r2SCAN+D3(BJ) predicts that HfSn₂S₅Se (space group Cm) (under uniaxial strain of -1.5% in the [001] direction) (remark: without LO-TO splitting) has a highest optical phonon frequency at Γ of 334 cm^-1.
PBEsol predicts that Na₂InScS₄ (space group P-3m1) has a lowest Γ-point phonon frequency excluding acoustic modes (imaginary reported as negative) of 41.02 cm^-1, an average ε∞ of 6.116, an isotropically averaged refractive index n(λ → ∞) of 2.473 and a signed birefringence (nε − nω) of -0.391.
r2SCAN+rVV10 predicts that Co₂PdSn₄ (space group R-3m) has a volume of 18.6 Å3/atom.
HSE06 gives TiTaAlC (space group P-6m2) a near-Fermi-level density of states (DOS, window half-width ≈ 0.2 eV) of 0.258 states/eV per atom.